At the r²SCAN level, ordered AlP0.4As0.4Sb0.2 in R3m, rhombohedral (on the lattice of Ga5P2As2Sb) shows a mean nearest-neighbour distance of 2.421 Å and a mean bond length between the Al site and its 4 nearest neighbours of 2.461 Å.
According to GGA-PBEsol, CdZn3S3Se in Cm (on the lattice of MgZn3S3Se) has a mean nearest-neighbour distance of 2.343 Å and a mean bond length between the Cd site and its 4 nearest neighbours of 2.489 Å.
According to GGA-PBEsol, Pd3Mn7 in C2/m, monoclinic (on the lattice of Pd3Ni7) (remark: doubtful) has a mean nearest-neighbour distance of 2.496 Å and a mean bond length between the Mn site and its 12 nearest neighbours of 2.549 Å.
According to GGA-PBEsol, Ca3Mn2FeO9 in P3m1 (on the lattice of Sr3Mn2FeO9) has a mean nearest-neighbour distance of 2.010 Å and a mean bond length between the Ca site and its 12 nearest neighbours of 2.687 Å.
According to r²SCAN, Nb2N in I41/amd (on the lattice of Mo2N) has a mean nearest-neighbour distance of 2.118 Å and a mean bond length between the Nb site and its 3 nearest neighbours of 2.128 Å.
According to GGA-PBEsol, MgCuZn2O4 in I-42m, tetragonal (on the lattice of MgCdZn2O4) has a mean nearest-neighbour distance of 2.023 Å and a mean bond length between the Cu site and its 4 nearest neighbours of 2.030 Å.
According to HSE06+D3, TiCl2 in Fmm2, orthorhombic (+1% biaxial strain in the (010) plane, other dimensions held) has a mean nearest-neighbour distance of 2.442 Å, a shortest bond length from Ti to its first coordination sphere of 2.442 Å and a longest Ti bond length in the first coordination shell of 2.444 Å.
At the GGA-PBEsol level, MnIn2S2Se2 in C2, monoclinic (spins up-up-down) shows a mean nearest-neighbour distance of 2.442 Å.
According to r²SCAN, Sc4SbTe4 in I4/m (on the lattice of Sc4AsTe4) has a mean nearest-neighbour distance of 2.846 Å and a mean bond length between the Sb site and its 4 nearest neighbours of 2.798 Å.
According to r²SCAN, Pb2NbO4 in I4/mmm, tetragonal (on the lattice of Ba2NbO4) has a mean nearest-neighbour distance of 2.181 Å and a mean bond length between the Pb site and its 9 nearest neighbours of 2.883 Å.
According to r²SCAN, In9SnBi2 in P4/mmm, tetragonal (+1% biaxial strain in the (001) plane, other dimensions held) has a mean nearest-neighbour distance of 3.277 Å, a shortest bond length from Sn to its first coordination sphere of 3.276 Å and a longest Sn bond length in the first coordination shell of 3.436 Å.
At the r2SCAN+D3(BJ) level, ordered PtS1.25Te0.75 in Pm, monoclinic (+1.5% shear strain between [100] and [010]) shows a mean nearest-neighbour distance of 2.463 Å, a shortest bond length from Te to its first coordination sphere of 2.620 Å and a longest Te bond length in the first coordination shell of 2.647 Å.
At the GGA-PBEsol level, MnFeAu4Ga2 in P4/mmm, tetragonal (on the lattice of MnFePt4Ga2) shows a mean nearest-neighbour distance of 2.676 Å and a mean bond length between the Au site and its 12 nearest neighbours of 2.714 Å.
According to HSE, Ca2ScAgS4 in P2/m, monoclinic (+2.4% uniaxial strain along [100], other dimensions held) has a mean nearest-neighbour distance of 2.710 Å, a shortest bond length from Ca to its first coordination sphere of 2.776 Å and a longest Ca bond length in the first coordination shell of 2.977 Å.
At the rVV10 level, NdOI in P4/nmm, tetragonal (on the lattice of NdOAt) shows a mean nearest-neighbour distance of 2.739 Å and a mean bond length between the I site and its 17 nearest neighbours of 3.950 Å.
According to r²SCAN, CuNiAl12 in R-3, rhombohedral (-1.5% uniaxial strain along [11-20], other dimensions held) has a mean nearest-neighbour distance of 2.688 Å, a shortest bond length from Cu to its first coordination sphere of 2.710 Å and a longest Cu bond length in the first coordination shell of 2.779 Å.